DFT results

BaOsF6 (R-3) by GGA-PBEsol => cell volume per atom 14 Å3/atom
MgFe4Rh5 (1 1 0) surface (P4/mmm, #123), film thickness 4.2 Å by GGA-PBEsol => DOS within ~0.2 eV of E_F 0.865 states/eV per atom, spin polarization P close to the Fermi level -16.73 %, maximum spin magnetic moment on a single atom 3.232 Bohr magnetons
MgScRhIn3 (Pmma, #51) by GGA-PBEsol => DOS within ~0.4 eV of E_F 0.333 states/eV per atom
Mn2IrO4 (Cmmm) by GGA-PBEsol => formation energy per atom -1.1 eV/atom